formula  case  method  remark  mixing enthalpy ΔH_mix with respect to GeSe and GeTe in the same 2D structure [meV/atom]
Ge4Te3Se  two-dimensional structure  vdW-DF-cx  doubtful: it includes the strain energy of another functional's geometry  9.729